Simulation summary

Crystal	Symmetry	System	Method	Calculated VBM–CBM gap [eV]	measured
tetrabromogermane	C2/c	-	TASK	4.3	-
MgZr4N5	Immm	-	HSE06	0.0	-
NaPrRuH6	F-43m	-	GAM	0.0	-
orthorhombic copper zinc silicon selenide	-	(010) in-plane biaxial strain of -1%	r²SCANh	1.7	unstrained Cu2ZnSiSe4 (orthorhombic, wurtzite-derived, Pmn21): band gap = 2.2 eV
Ca5TaSb3O15	P3m1	-	TPSSh	2.7	-
YWN3	C2/c	at 5 GPa	DD-r²SCANH	3.7	-
NbAu4	I4/mmm	-	r²SCAN	0.0	-
C2H6Hg	P21/c	-	DD-r²SCANH	6.6	-
BaSrCa2Te8	P422	-	HSE06	0.9	-
BaCuMnSe3	P21/m	-	vdW-DF	0.0	-
Ag6PNbS8	P-4m2	-	DD-RSH-CAM	3.5	-
CoPd4In	Cmmm	-	r²SCAN	0.0	-
BaPdSe3	P63/mmc	-	LDA	0.0	-
Ba2CN2Cl2	C2/m	-	optB86b-vdW+U+SOC	4.0	-
C2N4O4Te3	C2/c	+3% uniaxial strain parallel to [100]	HSEsol	1.2	-
Cu2ZnSnSSe3	P1	-0.5% uniaxial strain parallel to [001]	r²SCAN	0.2	Cu2ZnSn(S0.25Se0.75)4 (alloy, kesterite, I-4): optical gap = 1.1 eV (film, solar cell absorber, S/(S+Se) ratio by EDS, external quantum efficiency)